First-principles data

r2SCAN molecular dynamics gives the recoil ejection of O from the surface of chlorinated rutile TiO2(110), with 2.6 terminal Cl and 2.6 bridging Cl per nm² (kick along the outward normal to the O atom, which has 2 O-Ti bonds to the surface and lies 1.26 Å below the highest atom, 1.15 nm² cell at 0 K, one trajectory after a recoil of 8.582 eV) a local magnetic moment in the atomic spheres of the O at 5.53 fs of 0.00 μ_B, a local magnetic moment in the atomic spheres of the O at 12.59 fs of 0.84 μ_B, a local magnetic moment in the atomic spheres of the O at 22.21 fs of 1.02 μ_B, a local magnetic moment in the atomic spheres of the O at 33.07 fs of 1.23 μ_B and a local magnetic moment in the atomic spheres of the O at 50.27 fs of 1.42 μ_B.
HISS gives F on O's site next to interstitial H in HfZrO4 (space group Pc) (on the O site with 1 Hf + 2 Zr neighbours at a mean 2.11 Å, net spin 0 μB at charge +2 and 1 μB at charge +1) (remark: one charge is never the lowest (negative U); the pair isn't bound at some charges; from an extrapolated curve; such barriers missed their lab check, and real ones can be far lower) a classical e⁻ capture barrier (CCD curve crossing, q_initial = +2) of 0.01 eV and a non-radiative electron-capture barrier by Marcus theory, starting from charge state +2 of 0.02 eV.
TASK predicts that an O vacancy with 2 N in place of 2 O beside it near the interface of orthorhombic HfO2(100) on amorphous SiO2 (0.3 Å into the orthorhombic HfO2 from interface 1) (remark: one site in one model; includes a wider rearrangement of the stack; the same calculation in HSE06 missed its lab check) has a (+4/+3) charge transition level above the VBM of orthorhombic HfO2 of 0.08 eV.
r2SCAN on HSE06 geometries gives a pair made of a carbon atom occupying a nitrogen lattice site and a calcium atom occupying an aluminum lattice site in 2H-AlN (charge +1, spin 1/2, about Cs symmetry, nucleus: N with 3 Al at 1.90 to 1.94 Å and 1 Ca at 2.23 Å, with the most spin) (remark: this charge is never the stable one; in a test radical the isotropic part was over 25% off the all-electron value) an isotropic ¹⁴N hfcc of 40.2 MHz and a ¹⁴N dipolar HFCC A_dip (A∥ = A_iso + 2A_dip) of 32.6 MHz.
DD-RSH-CAM gives a strontium atom occupying a gallium lattice site in zinc-blende GaP (space group #216) (remark: this method missed its lab check on levels) an E_ZPL (electron capture, initial charge 0) of 1.50 eV, a reorganisation energy λ for electron capture by a centre of charge 0 of 0.37 eV, an average phonon energy ⟨ħω⟩ for electron trapping at a defect of charge 0 of 27 meV, a classical electron capture barrier for charge state 0 of 0.86 eV, a peak emission energy Eem for electron capture at charge 0 (if radiative) of 1.13 eV and a photoluminescence linewidth at 300 K for recombination of a conduction-band electron with the defect in charge state 0 of 0.34 eV.
ωB97X-D3(BJ) gives the encounter complex in the gas-phase protolytic reaction of Mo(OH)2F4 with H2O yielding Mo(OH)3F3 and HF (singlet) a molybdenum–fluorine distance for the bond that the reaction cleaves of 1.90 Å, a Mayer bond order of the Mo–F bond broken in the reaction of 0.77, a hydrogen–oxygen distance for the bond that the reaction cleaves of 0.97 Å, a Mayer bond order of the H–O bond broken in the reaction of 0.96, a separation of the molybdenum and oxygen atoms between which the reaction forms a bond of 3.70 Å and a Mo–O Mayer BO (bond made in the reaction) of 0.02.
HSE06 on r2SCAN+rVV10 geometries predicts that w-ZnO with 4.17% Y and 2.08% compensating vacancies on the cation sublattice (stress-free, one quasi-random Zn45Y2O48 cell, uniform polarization reversal through the layered hexagonal structure) (remark: not checked against measurements; includes an atom's hop to another site) has an activation barrier for ferroelectric switching of 136.0 meV per formula unit.
rev-vdW-DF2 predicts that an ordered monolayer of the alcohol C12H26O (R-OH → RO* + H*, R = dodecyl, H* on a surface anion) on bare tetragonal SrTiO3(001), TiO2-ended (4.95 molecules per nm², 3 per cell) (remark: not checked against measurements; protons moved, so the layer isn't quite the equation's product) has a ΔE_rxn per molecule (vs uncoated surface + gas, negative if favourable) of -2.26 eV and a grafting energy per unit area from the vapour onto the ungrafted surface (negative = favourable) of -11.2 eV/nm².
optB86b-vdW on r2SCAN geometries gives silver diffusing by the vacancy mechanism in RuTi (space group #221) (on Ru's site, paired with a vacancy of Ru) (remark: not checked against measurements; an upper bound; activation energies built on it missed their lab check) a migration barrier in all three dimensions of 3.78 eV and a peak energy of the highest impurity–vacancy exchange step, measured from the most strongly bound impurity–vacancy pair of 3.25 eV.
rev-vdW-DF2 predicts that the band of the skeletal bend at CH bonded to two C and Ru (2 modes per cell) at the reacting site after the step O-H* + RuCpEt(CO)2 → O-Ru(C5H5)(CO)2* + C2H6 on (101) surface of α-cristobalite SiO2 with 4.9 Q³ silanols/nm² (1.6 nm² cell) (remark: not checked against measurements; the product may have lower forms) has an IR intensity per cell from the dynamic dipole normal to the surface of 7.7 km/mol.
PBEsol ΔSCF on r2SCAN+rVV10 geometries gives a Nb atom (in Cl4Nb; bonded to 4 Cl, and to 2 O of the surface) of reacted NbCl5 (split into Cl4Nb (on Hf and O) and Cl (on Hf)) on bare monoclinic HfO2(-111) (coverage 0.76 per nm²) (remark: its lab check passed, but had no case like this; its calibration, in a metal, may not carry over; other products may be lower; less sure, as electrons probably drifted into a level that the hole pulls down; less sure for a transition metal in a compound) a Nb 3d5/2 binding energy (referenced to the vacuum level of the adsorbate-free surface, calibrated to one measured line) of 212.17 eV.
r2SCAN+rVV10 gives the reaction O-H* + WF6 → O-WF5* + HF (first ligand exchange) on La2O3 (0001) (hexagonal, hydroxylated, 10.0 OH/nm²) (1.20 nm² cell) (remark: this method missed its lab check on barriers; a higher saddle may lie on the way; a more strongly bound state lies off this path; other bonds change too) an Ea (relative to the adsorbed state) of 0.94 eV.
rev-vdW-DF2 on rescaled r2SCAN+rVV10 geometries predicts that cleavage on the (0001) plane of ZrS2 (space group P-3m1) (1T polytype, cut between atomic planes 2.97 Å apart, with S outermost on both sides) (remark: not checked against measurements) has a relaxed W_sep (1×1 cell, total for the two surfaces) of 0.326 J m-2, an unrelaxed work of separation (both surfaces combined) of 0.326 J m-2 and a peak traction for rigid separation, estimated at the r2SCAN+rVV10 peak opening of 1.62 GPa.
DFT-HSE06 predicts that Cl on C's site next to vanadium (V, which isn't a vacancy) on Si's site in 4H-SiC (space group P63mc) (on the quasi-cubic site of C and the quasi-cubic site of Si, net spin 1 μB at charge +3 and 2 μB at charge +2) (remark: such energies were too low in their lab check) has a vertical emission energy for radiative electron capture at charge state +3 of 2.01 eV, a vertical photoionization energy for electron emission from charge state +2 of 3.00 eV, a vertical photoluminescence energy for hole capture at charge +2 of 0.14 eV and a vertical photoionisation energy for hole release from charge state +3 of 1.13 eV.
DFT-r2SCAN predicts that an O atom (bonded to 2 Ga and 2 Zn at 1.89 to 2.05 Å) in amorphous mixed oxide of indium, gallium and zinc in the atomic proportions 2:3:1 (defect-free, quenched sample 6) (remark: such values missed their lab check; a learned potential made the glass) has a ¹⁷O quadrupole coupling C_Q (eQV_zz/h) of -1.55 MHz and an EFG asymmetry parameter η of 0.71.
binary-encounter-Bethe (BEB) theory on G0W0 levels//ωB97X-D3(BJ) predicts that gaseous AsOF3 (name: trifluorooxoarsenic) (remark: this method missed its lab check) has a peak electron-impact total ionization cross section (TICS) of 7.47 Å².
HSE06 on r2SCAN geometries gives a Ga atom (bonded to 4 O at 1.82 to 1.86 Å) in In-Ga-O in the amorphous phase (In:Ga at. ratio 1:5) (defect-free, quenched sample 4) (remark: such values missed their lab check; a learned potential made the glass) a ⁷¹Ga quadrupole coupling constant (C_Q) of 28.5 MHz.
DFT-HSE06 predicts that C_i near the Al2O3/4H-SiC(0001) interface (1.7 Å into the amorphous Al2O3 from interface 2, the C face, (000-1), of 4H-SiC against Al2O3, bonded to 1 Al + 2 O at charge 0, bonded to 2 Al + 1 O at charge -4) (remark: one site in one model; involves a charge that breaks a bond of the interface's own; the defect moves or rebonds away from this site; this method missed its lab check) has an isotropic C-13 hyperfine coupling of the atom with the largest spin density, charge state -3 of 31.3 MHz.
DFT-r2SCAN gives F on O's site in amorphous In-Ga oxide (In:Ga = 1:2) (at an O site originally bonded to Ga at 1.82 Å, In at 2.10 Å, In at 2.21 Å) (remark: a learned potential made the glass; not checked against measurements; one site in one model) a Fermi level, counted upwards from the conduction band minimum, at which the ion takes two electrons and parts into a neutral O vacancy and a distant ion (charge +1) of 0.60 eV.
harmonic transition-state theory on RPBE//rev-vdW-DF2 gives the reaction RuCp2* → Ru(Cp)* + (Cp)* on Al-terminated RuAl(100) precovered with 2.5 (Cp) per nm² (1.61 nm² cell) (remark: only an estimate, as no saddle converged; may be too fast, as any rise to the separated fragments isn't counted) a log10 γ (reaction probability per gas-phase collision with the surface, no blocking by the layer, 300 °C) of -39.2.
r2SCAN-D4//ωB97X-D3(BJ) gives the gas-phase abstraction Ti(CH3)2Cp2 + NH2 → Ti(CH2)(CH3)Cp2 + NH3 (remark: the same calculation in ωB97M-V missed its lab check on activation energies) an enthalpy of activation at 298 K (doublet pathway, from separated reactants) of -7.5 kJ/mol.
rev-vdW-DF2 predicts that the reaction SiHF2* → SiF2* + H* on Mo/Si-terminated tetragonal MoSi2(110) (remark: this method missed its lab check; the saddle has no imaginary mode on a rigid slab; the saddle is mainly another motion than the bond's breaking) has a transition-state energy relative to the adsorbed reactant of 0.23 eV.
HSE06 + transition-state theory with a kT/h prefactor gives model-3 C adatom dangling bond at a hollow site, backed by three Si, near the SiO2 interface on polar 4H-SiC (0.5 Å into the amorphous SiO2 from interface 1, the Si face, (0001), of 4H-SiC against SiO2, total charge 0, reaction: C-H → H in one of that atom's back bonds) (remark: one path at one site in one model; this method missed its lab check) a common logarithm of the forward rate coefficient in s⁻¹, with zero-point correction, at 125 °C of -38.7, a common logarithm of the forward rate coefficient in s⁻¹, with zero-point correction, at 400 °C of -17.4, a log10 of the ZPE-corrected reverse rate constant in s⁻¹ at 125 °C of 10.0 and a log10 of the ZPE-corrected reverse rate constant in s⁻¹ at 400 °C of 11.4.
r2SCAN+rVV10 gives a short-circuited Pt(111)/wurtzite AlN(0001)/Pt(111) capacitor (8 cation planes thick, fcc Pt strained to fit the film, abrupt single-domain model, with 2/3 N added for each outermost cation at its top interface, at the bottom electrode) (remark: this method missed its lab check; an electrode reconstructed; includes any change in the interface's bonding) a change in electron Schottky barrier height on polarization reversal (P away from minus toward the electrode) of 0.01 eV and an effective screening length λ_eff of 0.000 Å.
DFT-r2SCAN predicts that Cu substituting for Si at the coincidence interface of B20 CoSi(001) with Ta-terminated WC-type TaN(0001) (substituting for Si 3.1 Å from the interface plane, one solute atom per 1.54 nm², matched at 8:21 surface cells, rotated by 0°, TaN strained by -0.5% and -1.5%) (remark: not checked against measurements; an idealized interface, with no sites tried inside the TaN; r2SCAN probably overstates its magnetism; the host has moments that may be an artifact; the interface was relaxed in a higher electronic state) has a solute segregation energy, referenced to a substitutional site in bulk CoSi (negative values favour segregation) of -0.57 eV.
r2SCAN on HSE06 geometries predicts that a pair made of a calcium atom occupying an aluminum lattice site and a chlorine atom occupying an oxygen lattice site in corundum (Al2O3) (charge +2, spin 1, about C1 symmetry, nucleus: O with 4 Al at 1.88 to 2.11 Å and 1 O at 2.13 Å, 7.16 Å from the atom with the most spin) (remark: in a test radical the isotropic part was over 25% off the all-electron value) has a ¹⁷O Fermi contact term of -38.3 MHz and an anisotropic ¹⁷O hyperfine coupling constant b (A∥ = a + 2b) of -35.6 MHz.
PBEsol ΔSCF on r2SCAN geometries gives Mo on W's site next to interstitial H in 2H-WS2 (space group P63/mmc) (2H polytype, at the measured lattice, charge +1, atom: S with 2 W at 2.39 to 2.40 Å and 1 Mo at 2.40 Å, 2.4 Å from the defect) (remark: such values missed their lab check, which had only other elements) a S 2p core-level shift relative to the perfect crystal of 0.43 eV.
DFT-r2SCAN predicts that scandium vacancy diffusion in ScAl (space group #221) (self-diffusion, rich limits set by the pure elements or spontaneous vacancies, ignoring other compounds) (remark: this method missed its lab check; the whole cell distorts, so it may depend on the cell's size; an upper bound; diffusion in real samples may be far faster) has an Ea for diffusion, equilibrium cv, Sc-rich of 2.77 eV and an Ea for diffusion, equilibrium cv, Al-rich of 1.78 eV.
PBEsol on r2SCAN geometries predicts that Si migration by the vacancy mechanism in NbB2 (space group P6/mmm) (on Nb's site, paired with a vacancy of Nb) (remark: not checked against measurements; a structure wasn't relaxed in its final electronic state) has an Eb(solute–vacancy), with Eb > 0 for attraction of 0.35 eV.
r2SCAN on r2SCAN+rVV10 geometries predicts that an Al atom (in C4H10AlO; bonded to O and C, and to 2 O of the surface) of the adsorbed product of the step O-H* + AlMe2(OiPr) → O-AlMe(OiPr)* + CH4 on (OH + H)/Ge(100)-(2×1) (one pair per dimer, all OH on one side of the row) (coverage 0.78 per nm²) (remark: the product may have lower forms) has a ground-state QTAIM charge of Al of 2.42 e, a Bader charge of Al with the core hole (hole charge included) of 2.75 e and an increase in the adsorbate's Bader electron population with the core hole (an overestimate of the charge transfer) of 0.27.
r2SCAN+rVV10 gives AlN with dual cation substitution by Mg (8.33%) and Hf (8.33%) in the layered-hexagonal (h-BN-type) phase, layers held planar (clamped to the wurtzite phase's (0001) plane at -1% biaxial strain, one quasi-random Al40Mg4Hf4N48 cell) a V/N_cation of 19.33 Å³, a ratio of lattice constants c/a of 1.443 and an average in-plane normal stress, (σ1 + σ2)/2, tension positive of -36.2 GPa.
one-shot HSE06 on r2SCAN+rVV10 orbitals and geometries predicts that a vacuum-separated Hf0.5Zr0.5O2 (001) slab containing 6 cation planes and constructed from the antipolar orthorhombic structure (space group Pbca) (indexed on a 10.0 × 5.2 × 5.1 Å cell, Hf and Zr in alternate planes, bare, doped with 1 Si for Hf per 53 Å² cell, dopants in the middle layers) (remark: not checked against measurements; the k-mesh can miss a band edge) has an IE (higher-E_vac face) of 7.83 eV, an ionization energy (IE) on the side with the lower vacuum energy of 7.80 eV, an EEA on the high-vacuum-level side of the film of 2.70 eV, a depth of the conduction band minimum below the lower of the two surface vacuum levels of 2.67 eV and a theoretical E_gap (counting any surface states) of 5.1 eV.